First-principles data

the gas-phase abstraction Ru(C6H6)(chd) + Cl → Ru(cyclo[CH2CHCHCHCHCH])(C6H6) + HCl, chd: 1,3-cyclohexadiene by r2SCAN-D4//ωB97X-D3(BJ) (remark: the same calculation in ωB97M-V missed its lab check on activation energies; the saddle lies below the separated products) → activation enthalpy at 298 K relative to the separated reactants on the doublet surface -114.1 kJ/mol
the gas-phase silylation TaF5 + SiH2Cl2 → Ta(SiHCl2)F4 + HF by CCSD(T)//ωB97X-D3(BJ) (remark: not checked against measurements; the saddle lies below the separated products; its basis overbinds saddles with such heavy atoms, so the barrier is probably too low) → enthalpy of activation at 298 K (singlet pathway, from separated reactants) 177.7 kJ/mol
gas-phase reaction SnMe3(NEt2) → SnHMe3 + EtN=CHMe by CCSD(T)//PBE0-D3(BJ) (remark: not checked against measurements) → ΔH‡ (298 K), one step 246.7 kJ/mol
gas-phase reaction AlH3(NMe3) → AlH(NMe3) + H2 by ωB97M(2)//PBE0-D3(BJ) (remark: not checked against measurements) → ΔH‡ (298 K), one step 281.5 kJ/mol
gas-phase insertion reaction of SiF$_{2}$ with BCl$_{3}$ giving BCl$_{2}$SiClF$_{2}$ by r2SCAN-D4//ωB97X-D3(BJ) (remark: the same calculation in ωB97M-V missed its lab check on activation energies) → enthalpy of activation at 298 K (singlet pathway, from separated reactants) 0.5 kJ/mol
the gas-phase oxidative addition Co(CO)2(NO) + H2O → CoH(OH)(CO)2(NO) by ωB97M-V//ωB97X-D3(BJ) (remark: this method missed its lab check on activation energies; spin-contaminated) → enthalpy of activation at 298 K (singlet pathway, from separated reactants) 141.4 kJ/mol
gas-phase reaction MoCp2 + HOSiH2OSiH2OH → MoH(OSiH2OSiH2OH)Cp2, second reactant: a molecular model of a pair of neighbouring silanols; surface modeled: silica by ωB97M-V//ωB97X-D3(BJ) (remark: not checked against measurements; a proton relay through the neighboring OH wasn't searched, and can be far lower) → enthalpy of activation at 298 K (singlet pathway, from separated reactants) 11.3 kJ/mol
the gas-phase reaction Sn(NEtMe)2 → SnH(NEtMe) + MeN=CHMe by ωB97M-V//PBE0-D3(BJ) (remark: not checked against measurements) → ΔH‡ (298 K), one step 130.6 kJ/mol, one-step free-energy barrier, ΔG‡, at T = 298 K and p = 1 bar 130 kJ/mol, one-step free-energy barrier, ΔG‡, at T = 500 K and p = 1 bar 129 kJ/mol, one-step free-energy barrier, ΔG‡, at T = 700 K and p = 1 bar 128 kJ/mol
the gas-phase protolysis Ir(acac)(CO)2 + HN(CH3)2 → Ir(N(CH3)2)(CO)2 + Hacac, Hacac: acetylacetone (enol), acac: acetylacetonate by ωB97M-V//ωB97X-D3(BJ) (remark: this method missed its lab check on activation energies; the saddle lies below the separated products; a lower saddle may exist) → enthalpy of activation at 298 K (singlet pathway, from separated reactants) 94.1 kJ/mol
the gas-phase protolysis CoCp2 + HCOOH → Co(HCOO)Cp + CpH by r2SCAN-D4//ωB97X-D3(BJ) (remark: the same calculation in ωB97M-V missed its lab check on activation energies; the saddle lies below the separated products; part of the path wasn't followed, so the barrier may be higher) → activation enthalpy at 298 K relative to the separated reactants on the doublet surface 60.2 kJ/mol
gas-phase reaction Al(CH3CH2CH2CH2)(CH3)2 → AlH(CH3)2 + CH3CH2CHCH2 by RPBE//PBE0-D3(BJ) (remark: the same calculation in ωB97M-V missed its lab check on main-group barriers) → enthalpy of activation at 298 K for a single step 96.1 kJ/mol
Rh(acac) + SiH$_{2}$Cl$_{2}$ → Rh(SiH$_{2}$Cl)(acac)Cl (oxidative addition, gas phase), acac: acetylacetonate by PBE0-D3(BJ)//ωB97X-D3(BJ) (remark: the same calculation in ωB97M-V missed its lab check on activation energies; a ground state's spin is unsure) → ΔH‡ (298 K, triplet path, vs. separated reactants) -79.4 kJ/mol
gas-phase reaction Rh(Me-amd)(cod) + NH3 → Rh(NH2)(cod) + HMe-amd, Me-amd: N,N'-dimethylacetamidinato, cod: 1,5-cyclooctadiene by ωB97M(2)//PBE0-D3(BJ) (remark: not checked against measurements; the saddle lies below the separated products; the reactants first form a complex; the barrier from the reactants' complex may be much higher) → enthalpy of activation at 298 K (one step, relative to separated reactants) 1.3 kJ/mol
gas-phase reaction SiMe2(OMe)2 + H2O → SiMe2(OH)(OMe) + MeOH by ωB97M-V//PBE0-D3(BJ) (remark: not checked against measurements; the barrier from the reactants' complex may be much higher) → enthalpy of activation at 298 K (one step, relative to separated reactants) 102.6 kJ/mol, single-step activation free energy from separated reactants at 298 K and 1 bar 152 kJ/mol, single-step activation free energy from separated reactants at 500 K and 1 bar 186 kJ/mol, single-step activation free energy from separated reactants at 700 K and 1 bar 218 kJ/mol
the gas-phase reaction Mo(NtBu)2(OtBu)2 → Mo(NtBu)2(OH)(OtBu) + Me2C=CH2 by ωB97M-V (remark: not checked against measurements) → ΔH‡ (298 K), one step 228.5 kJ/mol, one-step free-energy barrier, ΔG‡, at T = 298 K and p = 1 bar 223 kJ/mol, one-step free-energy barrier, ΔG‡, at T = 500 K and p = 1 bar 219 kJ/mol, one-step free-energy barrier, ΔG‡, at T = 700 K and p = 1 bar 216 kJ/mol, entropy of activation at 298 K and 1 bar (one step) 19 J/(mol K)
abstraction reaction ReCl$_{5}$ + H → ReCl$_{4}$ + HCl in the gas phase by CCSD(T)//ωB97X-D3(BJ) (remark: the same calculation in ωB97M-V missed its lab check on activation energies; strong spin-orbit coupling is left out; its basis overbinds saddles with such heavy atoms, so the barrier is probably too low) → enthalpy of activation at 298 K relative to the separated reactants on the quartet path 39.8 kJ/mol
gas-phase reaction vtms → Si(CH2)(CH3)(CHCH2) + CH4, vtms: vinyltrimethylsilane, SiC5H12 by ωB97M-V//PBE0-D3(BJ) (remark: this method missed its lab check on main-group barriers) → enthalpy of activation at 298 K for a single step 367.7 kJ/mol
gas-phase reaction Pt(acac)2 + HF → PtF(acac) + Hacac, acac: acetylacetonato by ωB97M(2)//PBE0-D3(BJ) (remark: not checked against measurements; the saddle lies below the separated products; a lower saddle may have been missed; the barrier from the reactants' complex may be much higher) → enthalpy of activation at 298 K (one step, relative to separated reactants) 109.0 kJ/mol
gas-phase reaction BiPh3 + NH3 → BiPh2(NH2) + C6H6 by ωB97M(2)//PBE0-D3(BJ) (remark: not checked against measurements; the barrier from the reactants' complex may be much higher) → enthalpy of activation at 298 K (one step, relative to separated reactants) 167.5 kJ/mol
gas-phase reaction Ti(CH3)2Cp2 → Ti(CH2)Cp2 + CH4 by optB88-vdW//PBE0-D3(BJ) (remark: the same calculation in ωB97M-V missed its lab check on main-group barriers) → enthalpy of activation at 298 K for a single step 113.5 kJ/mol
gas-phase reaction HfCpCl3 + Si(OH)(CH3)(OSiH3)2 → Hf(OSi(CH3)(OSiH3)2)Cl3 + CpH, second reactant: a molecular model of a silanol beside a methyl; surface modeled: a low-k organosilicate by ωB97M-V//ωB97X-D3(BJ) (remark: not checked against measurements; another of the model's groups binds in the highest saddle, which may lie too low) → enthalpy of activation at 298 K (singlet pathway, from separated reactants) 49.0 kJ/mol
gas-phase protolysis Cu(acac)2 + HI → Cu(acac)I + Hacac, Hacac: acetylacetone (enol), acac: acetylacetonate by PBE0-D3(BJ)//ωB97X-D3(BJ) (remark: the same calculation in ωB97M-V missed its lab check on activation energies) → activation enthalpy at 298 K relative to the separated reactants on the doublet surface -14.6 kJ/mol
gas-phase reaction YMe3 + NH3 → YMe2(NH2) + CH4 by PBE0-D3(BJ) (remark: not checked against measurements; the reactants first form a complex; the barrier from the reactants' complex may be much higher) → enthalpy of activation at 298 K (one step, relative to separated reactants) -71.3 kJ/mol, activation entropy at 298 K and 1 bar for a single step, relative to separated reactants -143 J/(mol K)
gas-phase ligand-exchange reaction IrCl3 + Zn(C2H5)2 → Ir(C2H5)Cl2 + Zn(C2H5)Cl by PW6B95-D3(BJ)//ωB97X-D3(BJ) (remark: not checked against measurements; strong spin-orbit coupling is left out) → ΔH‡ (298 K, triplet path, vs. separated reactants) -60.1 kJ/mol